First-principles data

K<sub>2</sub>PaCl<sub>6</sub> (P2<sub>1</sub>/c) by r2SCAN+rVV10 (remark: the magnetic order is undecided) -> magnetic moment 0.1 μB per atom
HgWO4 (Pbcn) by r2SCAN+rVV10 -> magnetic moment 0.0 μB per atom
Ti<sub>2</sub>Mo<sub>3</sub> (R-3m) by r2SCAN meta-GGA -> magnetic moment 0.0 μB per atom
NaSbO<sub>2</sub>(OH)<sub>2</sub> (P-1) by r2SCAN+rVV10 -> magnetic moment 0.0 μB per atom
B<sub>23</sub>C<sub>18</sub>N<sub>23</sub> (Cm) by r2SCAN meta-GGA -> magnetic moment 0.0 μB per atom
Ag2Sc2SF6 (Fd-3m) by r2SCAN meta-GGA -> magnetic moment 0.0 μB per atom
Ba<sub>8</sub>ScHf<sub>3</sub>Ta<sub>4</sub>O<sub>24</sub> (P4/mmm) by r2SCAN meta-GGA (remark: the magnetic order is undecided) -> magnetic moment 0.0 μB per atom
KSr<sub>2</sub>Nb<sub>3</sub>Ru<sub>8</sub>Sn<sub>5</sub> (P4/mmm) by r2SCAN+rVV10 -> magnetic moment 0.0 μB per atom
CaSnTe<sub>2</sub> (R-3m) by r2SCAN+rVV10 -> magnetic moment 0.0 μB per atom
LaCu<sub>3</sub> (P2<sub>1</sub>/m) by r2SCAN+rVV10 -> magnetic moment 0.0 μB per atom
SrCa2O3 (Immm) by r2SCAN meta-GGA -> magnetic moment 0.0 μB per atom
YPd4Cu6Au2 (Cm) by r2SCAN meta-GGA -> magnetic moment 0.0 μB per atom